DFT results

crystal  symmetry  case  functional  remark  result
low-density amorphous structure of InGaZnO₄ at 4.75 grams per cubic centimetre  -  O atom (neighbours Zn at 1.86 Å (which has 3 O), Zn at 1.90 Å (4 O), In at 2.16 Å (6 O); 2.95 Å from the defect) at an O vacancy holding one H (charge -1; as H on metal; the missing O was bonded to 1 In and 2 Ga; nearest metals Ga at 1.6 Å, Ga at 1.8 Å, In at 2.3 Å, Zn at 3.2 Å and Zn at 3.2 Å)  LAK ΔSCF on r2SCAN geometries  not checked against measurements; a learned potential made the glass; metals trap two of the electrons, and in HSE06 such forms are almost never as stable as charge +1; without the cell's charged background, about 0.2 eV higher per unit of positive charge  O 1s BE shift vs. mean O BE of the defect-free film -0.60 eV
amorphous In-Ga-Zn oxide (In:Ga:Zn = 1:3:2)  -  O atom (of a hydroxyl; neighbours Ga at 2.01 Å (which has 5 O), Zn at 2.14 Å (4 O), In at 2.33 Å (6 O); H at 0.985 Å; 0.98 Å from the defect) at interstitial H (charge +1; as a hydroxyl; nearest metals Ga at 2.5 Å, Zn at 2.7 Å, In at 2.8 Å, Ga at 3.4 Å and Ga at 3.4 Å)  LAK ΔSCF on r2SCAN geometries  a learned potential made the glass; without the cell's charged background, about 0.2 eV higher per unit of positive charge  O 1s BE shift vs. mean O BE of the defect-free film 2.03 eV
α-cristobalite SiO2(101) with 4.9 single silanols per nm²  -  O atom (in C7H12HfNO2; bonded to H, O and Hf; donating an H bond to O) of the adsorbed product of the step O-Hf(C5H5)(NMe2)2* + H2O2 → O-Hf(C5H5)(NMe2)(OOH)* + HNMe2 (earlier: HfCp(NMe2)3 binds at O-H and loses NMe2 as HNMe2), coverage 0.61 per nm²  HSE06 ΔSCF on r2SCAN+rVV10 geometries  not checked against measurements; the product may have lower forms; less sure, as electrons probably drifted into a level that the hole pulls down  O 1s core-electron binding energy shift (ΔCEBE) from the O with bonded neighbours H and O in H₂O₂ vapour -1.94 eV
HfO₂/GaAs(110)  -  O atom (bonded to 4 Hf at 2.17 to 2.25 Å; 4.8 Å into the amorphous HfO2 from the interface) in a stack  PBEsol ΔSCF on HSE06 geometries  atoms' shifts narrowly missed their lab check; one small model of the interface  O 1s core-level shift with respect to the mean binding energy in the a-HfO₂ interior 0.13 eV; initial-state O 1s core-level shift with respect to the average line position inside the a-HfO₂ 0.17 eV; final-state contribution to the O 1s core-level shift relative to the mean line inside the amorphous HfO₂ -0.04 eV
amorphous In-Ga-Zn oxide (In:Ga:Zn = 2:1:1)  -  O atom (of a hydroxyl; neighbours Zn at 2.01 Å (which has 4 O), In at 2.22 Å (6 O), In at 2.37 Å (7 O); H at 0.967 Å; 0.97 Å from the defect) at interstitial H (charge +1; as a hydroxyl; nearest metals Zn at 2.3 Å, In at 2.6 Å, In at 2.7 Å, In at 2.9 Å and In at 2.9 Å)  HSE06 ΔSCF on r2SCAN geometries  a learned potential made the glass; without the cell's charged background, about 0.2 eV higher per unit of positive charge  O 1s BE shift vs. mean O BE of the defect-free film 1.78 eV
SiO2 on Si(111)  -  O atom (bonded to 1 H at 0.98 Å and 2 Si at 1.74 Å; bonded to the added H; 5.2 Å into the amorphous SiO2 from the interface) at interstitial H (charge +1; 5.1 Å into the amorphous SiO2 from the interface) in a stack  PBEsol ΔSCF on HSE06 geometries  atoms' shifts narrowly missed their lab check; one small model of the interface; a final state kept from drawing electrons into an empty level  O 1s chemical shift relative to the same atom in the absence of the defect 3.99 eV; initial-state contribution to the O 1s core-level shift relative to the same atom without the defect 3.79 eV; final-state contribution to the O 1s core-level shift relative to the same atom without the defect 0.20 eV
amorphous Ga-Zn oxide (Ga:Zn = 1:2)  -  O atom (of a hydroxyl; neighbours Zn at 1.93 Å (which has 4 O), Zn at 2.00 Å (4 O); H at 0.973 Å; 0.97 Å from the defect) at interstitial H (charge -1; as a hydroxyl; nearest metals Zn at 2.5 Å, Zn at 2.7 Å, Zn at 2.8 Å, Ga at 2.9 Å and Ga at 3.0 Å)  r2SCAN ΔSCF  a learned potential made the glass; it may ionize in a larger cell; metals trap two of the electrons, and in HSE06 such forms are almost never as stable as charge +1; without the cell's charged background, about 0.2 eV higher per unit of positive charge  O 1s BE shift vs. mean O BE of the defect-free film 0.47 eV
amorphous phase of In-Ga-Zn-O with 3:1:2 cation stoichiometry  -  O atom (of a hydroxyl; neighbours Zn at 2.02 Å (which has 4 O), In at 2.24 Å (5 O); H at 0.985 Å; 0.98 Å from the defect) at interstitial H (charge -1; as a hydroxyl; nearest metals Zn at 2.4 Å, Zn at 2.4 Å, Zn at 2.6 Å, In at 2.6 Å and In at 2.7 Å)  r2SCAN ΔSCF  a learned potential made the glass; it may ionize in a larger cell; metals trap two of the electrons, and in HSE06 such forms are almost never as stable as charge +1; without the cell's charged background, about 0.2 eV higher per unit of positive charge  O 1s BE shift vs. mean O BE of the defect-free film 0.88 eV
silicon (100) surface (2×1) whose dimers each carry one hydrogen atom and one OH group, with all the groups on the same side of the row  -  O atom (in O3Ru; bonded to Ru, and to Si of the surface; accepting an H bond from O) of reacted RuO4 (split into O2Ru (on Si) and 2 × O (on Si)), surface coverage 0.85 nm⁻²  PBEsol ΔSCF on r2SCAN+rVV10 geometries  not checked against measurements; other products may be lower; less sure, as electrons probably drifted into a level that the hole pulls down  ΔBE(O 1s) vs. O bonded to Ru in RuO₄(g) -4.80 eV
bare β-Ga2O3(010)  -  O atom (in ClMoO2; bonded to Mo, and to Ga of the surface) of the adsorbed product of the step MoO2Cl2 → MoO2Cl* + Cl*, coverage 0.73 per nm²  PBEsol ΔSCF on r2SCAN+rVV10 geometries  not checked against measurements; the surface is metastable, as it has a lower form; the product may have lower forms  ΔBE(O 1s) vs. O bonded to Mo in MoO₂Cl₂(g) -1.48 eV
monoclinic HfO₂  P2₁/c  Mo_Hf, charge +2, atom: O with 1 Mo at 1.85 Å and 2 Hf at 2.21 to 2.28 Å, 1.8 Å from the defect  HSE06 ΔSCF on r2SCAN geometries  such values missed their lab check  O 1s core-level shift relative to the same site in the perfect crystal 1.47 eV; O 1s core-level binding energy shift relative to the average over O sites in the perfect crystal 1.21 eV
amorphous ZrO2 on amorphous Al2O3  -  mean line of the regular O atoms inside the amorphous Al2O3 in a stack  PBEsol ΔSCF on HSE06 geometries  one small model of the interface; includes this model's interface dipole  O 1s core-level shift with respect to the mean binding energy in the a-ZrO₂ interior 0.85 eV